According to HSE06 hybrid DFT, V_O near the interface of orthorhombic HfO2 with its (100) face on amorphous Al2O3 (5.9 Å deep on the o-HfO2 side of interface 1, site bound to 3 Hf) (remark: one site in one model; a metastable level; this method missed its lab check) has a vertical level above valence band of orthorhombic HfO2 (charge +1 to 0) of 5.15 eV, a relaxation energy after the vertical transition (charge +1 to 0) of 1.00 eV, a vertical level above valence band of orthorhombic HfO2 (charge 0 to +1) of 3.07 eV, a relaxation energy after the vertical transition (charge 0 to +1) of 1.08 eV and a mass-weighted displacement ΔQ between the charge states (+1/0) of 3.7 amu^½ Å.